First-principles data

r2SCAN on HSE06 geometries run on hexagonal BN, aluminum-on-boron substitution, at the measured lattice, charge -1, spin 1/2, about Cs symmetry, nucleus: B with 3 N at 1.44 to 1.45 Å, 2.53 Å from the atom with the most spin, mean of 2 alike (remark: this charge is never the stable one; in a test radical the isotropic part was over 25% off the all-electron value) finished: isotropic ¹¹B hyperfine coupling a = 0.40 MHz, axial ¹¹B hyperfine coupling b (A∥ = a + 2b) = 1.47 MHz